According to WC, cubic argentous oxide has a formation energy of -0.08 eV per atom. Experiment gives Ag2O (Pn-3m) a formation enthalpy of -31.05 kJ/mol (298.15 K).